Simulation summary

zinc-blende InP [F-43m], Mg on In's site, charge -1, no free-carrier scattering, 1e20 defects/cm³, 300 K, relaxation-time approximation
functional: PBEsol (partly with r2SCAN force constants) + T-matrix and Boltzmann transport
remark: the same calculation in r2SCAN missed its lab check on dopants that give free carriers; the defect's scattering is probably a little low; the change in the bonds probably reaches beyond the atoms calculated
phonon frequency (below which 50% of the heat is carried): 1.2 THz
phonon mean free path (below which 50% of the heat is carried): 460 nm

rutile stannic oxide [P42/mnm], substitutional C on the O site (C(O)), charge +4, C relaxed off the site, like an interstitial beside a vacancy, no free-carrier scattering, 1e20 defects/cm³, 300 K, relaxation-time approximation
functional: HSE06 (partly with r2SCAN force constants) + T-matrix and Boltzmann transport
remark: the same calculation in r2SCAN missed its lab check on dopants that give free carriers; the defect's scattering is probably a little low; rough, as a distortion around the defect is nearly unstable
phonon frequency (below which 50% of the heat is carried): 2.7 THz
phonon mean free path (below which 50% of the heat is carried): 19 nm